Computed values

Mn2Rb3GeCl9 [P-3m1] / r2SCAN+U+rVV10 shifted to the HSE06 gap / RI at 589 nm (polarization ⊥ c): 1.92 / RI at 589 nm (along c): 1.91
PbCs2TeSe [P2_1/m] / r2SCAN+rVV10 / electron effective mass along b: 0.17 mₑ / electron effective mass in a direction tilted 15 degrees from the c axis: 2.7 mₑ / effective mass of conduction electrons along a direction inclined 15° to the reciprocal lattice vector a*: 5.2 mₑ
Tl2Ag2TeS4 [C2/m] / DFT-HSE06 / computed electronic band gap: 0.55 eV
AgNaCsH3 [P2_1/m] / DFT-HSE06 / computed electronic band gap: 2.94 eV
Na3CeU2N6 [C2/m] / DFT-r2SCAN / VB1–VB2 splitting in the spin channel of the VBM: 0.01 eV
zirconium selenite [P-3m1] / r2SCAN+rVV10 / E_above_hull: 42 meV atom⁻¹ / atomization energy per atom: 4.94 eV per atom / density ρ: 4.09 g/cm³ [expt.: Zr(SeO3)2 (phase not stated): density = 4.3 g/cm³]
Tl2RbBrF2 [P2_1/m] / r2SCAN+rVV10 shifted to the HSE06 gap / long-wavelength refractive index: 1.96 / ε_inf: 3.83 / RI at 589 nm: 2.04 / birefringence Δn at long wavelengths: 0.095 / birefringence at 589 nm: 0.116 / Abbe's number: 16
CoNiO3 [P-1] / r2SCAN+U / total magnetic moment per atom: 0.00 μB per atom